Calculated properties

crystal, case, method, remark, result
polar o-ZrO2 with 3.12% of the cations replaced by Zn and 1.56% of the O sites left vacant as compensation, "(001) film at -2% biaxial strain, one quasi-random Zr31ZnO63 cell, lowest unconstrained path found for polarization reversal in 32 formula units", r²SCAN, not checked against measurements; the path passes a structure below both polar states, energy barrier for polarization reversal 26.2 meV per formula unit
polar orthorhombic (Pca21) HfO2 with Er on 6.25% of the cation sites and compensating vacancies on 1.56% of the O sites, "(001) film at +2% biaxial strain, one quasi-random Hf30Er2O63 cell, uniform polarization reversal with oxygen crossing the cation planes, through Pbcm", LDA, not checked against measurements, "energy barrier for polarization reversal 158.0 meV per formula unit; ΔE(reversed − initial), same dopant site occupancy 3.2 meV per formula unit; P_s along c (ΔP/2) 67.6 μC/cm²"
"Zn0.67Mg0.33O (wurtzite), Sc content 8.33% of cation sites, compensating cation vacancies 4.17% of cation sites", "stress-free, one quasi-random Zn26Mg16Sc4O48 cell, lowest unconstrained path found for polarization reversal in 48 formula units", LDA, not checked against measurements; its saddle is one of uniform reversal, energy barrier for polarization reversal 15.0 meV per formula unit
"polar orthorhombic (Pca21) Hf0.5Zr0.5O2 with La on 6.25% of the cation sites, Gd on 6.25% of the cation sites and compensating vacancies on 3.12% of the O sites", "stress-free, one quasi-random Hf14Zr14La2Gd2O62 cell, uniform polarization reversal with oxygen crossing the cation planes, through Pbcm", r²SCAN, not checked against measurements, "energy barrier for polarization reversal 166.4 meV per formula unit; ΔE(reversed − initial), same dopant site occupancy 36.9 meV per formula unit; P_s along c (ΔP/2) 70.0 μC/cm²"
polar orthorhombic (Pca21) Hf0.5Zr0.5O2 with Y on 12.5% of the cation sites and compensating vacancies on 3.12% of the O sites, "(001) film at +2% biaxial strain, one quasi-random Hf14Zr14Y4O62 cell, lowest unconstrained path found for polarization reversal in 32 formula units", r2SCAN+rVV10, not checked against measurements, energy barrier for polarization reversal 29.5 meV per formula unit
wurtzite Al0.67Sc0.33N with Mg on 4.17% of the cation sites and Ti on 4.17% of the cation sites, "stress-free, one quasi-random Al28Sc16Ti2Mg2N48 cell, lowest unconstrained path found for polarization reversal in 48 formula units", PBEsol, not checked against measurements, energy barrier for polarization reversal 21.6 meV per formula unit
polar o-Hf0.5Zr0.5O2 with 6.25% of the cations replaced by Mg and 3.12% of the O sites left vacant as compensation, "(001) film at 0% biaxial strain, one quasi-random Hf15Zr15Mg2O62 cell, uniform polarization reversal with the polar and spacer layers swapping roles", r²SCAN, not checked against measurements, "energy barrier for polarization reversal 51.2 meV per formula unit; ΔE(reversed − initial), same dopant site occupancy 38.4 meV per formula unit; P_s along c (ΔP/2) 43.6 μC/cm²"
"AlN (wurtzite), Hf content 6.25% of cation sites, compensating cation vacancies 2.08% of cation sites", "(0001) film at -3% biaxial strain, one quasi-random Al44Hf3N48 cell, uniform polarization reversal through the layered hexagonal structure", HSE06 on r2SCAN+rVV10 geometries, not checked against measurements, energy barrier for polarization reversal 575.3 meV per formula unit
Pca2₁ Hf0.5Zr0.5O2 with 6.25% Ce on the cation sites, "(001) film at +3% biaxial strain, one quasi-random Hf15Zr15Ce2O64 cell, lowest unconstrained path found for polarization reversal in 32 formula units", LDA, not checked against measurements; the path passes a structure below both polar states; its saddle is one of uniform reversal, energy barrier for polarization reversal 11.2 meV per formula unit